* Σ59 (553)[1-10] symmetric tilt grain boundary in diamond-cubic Ge: DFT-r2SCAN (remark: not checked against measurements; may depend on the cell's size) grain-boundary energy, γ_GB 0.361 J m-2, boundary excess volume V_xs per unit area 0.07 Å
* asymmetric (9 2 1̄)/(4̄ 3 1̄9) grain boundary with a misorientation of 88° in C11b MoSi₂: DFT-r2SCAN (remark: not checked against measurements) grain-boundary energy γ_GB 2.22 J m-2
* Σ5 [001] asymmetric tilt CSL boundary joining the (110) and (71̄0) planes in fcc copper: RPBE (remark: the same calculation in r2SCAN missed its lab check) grain-boundary energy, γ_GB 0.846 J m-2
* the Σ61 (954)[-111] symmetric tilt grain boundary in fcc Al: DFT-r2SCAN (remark: this method missed its lab check) grain-boundary energy γ_GB 0.625 J m-2, V_xs/A 0.41 Å
* Σ31 (51-60) twin boundary in WC-type TaN: RPBE (remark: not checked against measurements; a lower structure may exist) grain-boundary energy, γ_GB 2.169 J m-2
* Σ9 (111)/(-1-15)[1-10] asymmetric tilt grain boundary in bcc W: DFT-r2SCAN (remark: this method missed its lab check) grain-boundary energy γ_GB 2.903 J m-2, V_xs/A 0.33 Å
* asymmetric 70.5° tilt grain boundary about [110], (0 0 1)/(-2 2 1) in bcc Mo: DFT-r2SCAN (remark: not checked against measurements) grain-boundary energy γ_GB 1.42 J m-2
* the Σ7 (111) twist grain boundary in diamond-cubic Si: DFT-HSE06 (remark: not checked against measurements; may depend on the cell's size) grain-boundary energy, γ_GB 0.584 J m-2
* Σ55 (9-52)[11-2] symmetric tilt grain boundary in fcc Ir: DFT-r2SCAN (remark: this method missed its lab check) grain-boundary energy γ_GB 1.882 J m-2, V_xs/A 0.39 Å
* Σ3 [11̄0] (332̄)/(1̄ 1̄ 14) asymmetrical tilt grain boundary in bcc tantalum: DFT-r2SCAN (remark: this method missed its lab check) grain-boundary energy γ_GB 0.793 J m-2, V_xs/A 0.08 Å
* the (101) twin boundary in MnP-type NiSi: RPBE (remark: not checked against measurements; a lower structure may exist) grain-boundary energy, γ_GB 0.516 J m-2
* Σ59 (553)[1-10] symmetric tilt grain boundary in fcc Rh: DFT-r2SCAN (remark: this method missed its lab check) grain-boundary energy γ_GB 1.298 J m-2, V_xs/A 0.27 Å
* the (110) twin boundary in monoclinic ZrO2: DFT-PBEsol (remark: not checked against measurements; a lower structure may exist) grain-boundary energy, γ_GB 0.466 J m-2
* Σ3 (110) twist grain boundary in diamond-cubic C: DFT-PBEsol (remark: not checked against measurements) grain-boundary energy, γ_GB 4.129 J m-2
* asymmetric 48.2° grain boundary (5 -7 1)/(-1 -1 1) (Σ15) in CsCl-type RuAl: DFT-r2SCAN (remark: not checked against measurements) grain-boundary energy γ_GB 1.72 J m-2
* (101̄4)[12̄10] symmetrical tilt boundary in hexagonal close-packed hafnium: DFT-r2SCAN (remark: this method missed its lab check) grain-boundary energy γ_GB 0.87 J m-2, V_xs/A 0.14 Å